Simulation summary

Task: estimate the LAK on r2SCAN geometries result for an O atom (bonded to 2 In and 1 Ga; 3.67 Å from the defect) at an O vacancy (charge 0; the missing O was bonded to 2 In and 1 Zn; nearest metals In at 1.8 Å, Zn at 2.2 Å, In at 2.5 Å, Ga at 3.3 Å and In at 3.6 Å) in amorphous InGaZnO4 of low density (4.75 g/cm³) (remark: such values missed their lab check; a learned potential made the glass; includes a lasting rearrangement of the glass).
Answer: quadrupole coupling C_Q of ¹⁷O 4.58 MHz